Computed values

formula, symmetry, system, method, mean atomic volume [Å³/atom]
Sc4GaN5, C2/m, -, DFT (r2SCAN), 11.0
ordered Mg0.5Zn0.5Te, P1, Cm order with 58% unlike pairs, DFT (LDA), 30.1